First-principles data

ordered ScAl1.5In1.5O6 (R3)
functional: PBEsol
enthalpy of formation: -2.65 eV per atom

BaAu2O4 (I41/a)
functional: MACE-MPA-0 (machine-learned potential)
enthalpy of formation: -1.20 eV per atom

PdSeTe (P3m1)
functional: PBE+D3(BJ)
enthalpy of formation: -0.33 eV per atom

CoFeMnNi5 (Pmmm)
functional: PBE
remark: doubtful: it includes the strain energy of another functional's geometry
enthalpy of formation: -0.08 eV per atom